BaMg4Ge3 in P4/mmm, No. 123, neutral Ba interstitial (Ba_i), 32-atom cell
functional: r2SCAN
density of states within about 0.4 eV of the Fermi level: 0.170 states/eV per atom

MnFe5Pd2 in Cmmm
functional: PBEsol
density of states within about 0.4 eV of the Fermi level: 0.946 states/eV per atom
spin polarisation near the Fermi level: -35.82 %
largest spin moment on one atom: 3.385 μB

SrPd4Si2 in P42/mnm, No. 136
functional: r2SCAN
density of states within about 0.4 eV of the Fermi level: 0.442 states/eV per atom

TaNb2WS8 in P-6m2, Se substituting for S (site 3 of 4), 1 in 32
functional: r2SCAN+D3(BJ)
remark: doubtful: the cells may differ in a second way, such as a distortion that only some of them made, so their differences needn't come from the stated change
density of states within about 0.4 eV of the Fermi level: 0.478 states/eV per atom